{"compound": "tetragonal Al2BaSi2", "space_group": "I4/mmm", "method": "r²SCAN", "solar absorptance of a flat surface [%]": 57, "negative of the ratio of the real to the imaginary part of the permittivity at 532 nm": 0.00, "reflectance at 532 nm [%]": 47, "visible light transmittance of a film 10 nm thick [%]": 25, "polarization-dependent reflectance difference (532 nm) [points]": 2}
{"compound": "orthorhombic CdPtSr", "space_group": "Pnma", "method": "r²SCAN", "solar absorptance of a flat surface [%]": 44, "negative of the ratio of the real to the imaginary part of the permittivity at 633 nm": 0.18, "reflectance at 633 nm [%]": 52, "visible light transmittance of a film 10 nm thick [%]": 34}
{"compound": "LuAu2In", "space_group": "Fm-3m", "method": "r²SCAN", "solar absorptance of a flat surface [%]": 25, "negative of the ratio of the real to the imaginary part of the permittivity at 633 nm": 1.93, "reflectance at 633 nm [%]": 83, "visible light transmittance of a film 10 nm thick [%]": 36}
{"compound": "Z phase (NbCrN)", "method": "r²SCAN+rVV10", "solar absorptance of a flat surface [%]": 45, "negative of the ratio of the real to the imaginary part of the permittivity at 633 nm": 0.00, "reflectance at 633 nm [%]": 49}
{"compound": "1T-TaS2", "method": "r²SCAN", "solar absorptance of a flat surface [%]": 55, "negative of the ratio of the real to the imaginary part of the permittivity at 633 nm": 0.16, "reflectance at 633 nm [%]": 45, "visible light transmittance of a film 10 nm thick [%]": 58}
{"compound": "orthorhombic IrLuGe", "space_group": "Pnma", "method": "r²SCAN", "solar absorptance of a flat surface [%]": 53, "negative of the ratio of the real to the imaginary part of the permittivity at 633 nm": 0.00, "reflectance at 633 nm [%]": 43, "visible light transmittance of a film 10 nm thick [%]": 30}
{"compound": "AcSbO", "space_group": "P4/nmm", "method": "r²SCAN+rVV10", "solar absorptance of a flat surface [%]": 41, "negative of the ratio of the real to the imaginary part of the permittivity at 633 nm": 2.65, "reflectance at 633 nm [%]": 66, "visible light transmittance of a film 10 nm thick [%]": 81, "polarization-dependent reflectance difference (633 nm) [points]": 67, "principal plasma energy ratio ħω_p,mid/ħω_p,max": 1}
{"compound": "orthorhombic PbNiY", "space_group": "Pnma", "method": "r²SCAN", "solar absorptance of a flat surface [%]": 50, "negative of the ratio of the real to the imaginary part of the permittivity at 633 nm": 0.00, "reflectance at 633 nm [%]": 46, "visible light transmittance of a film 10 nm thick [%]": 31, "polarization-dependent reflectance difference (633 nm) [points]": 15, "a* − b*": 0.00}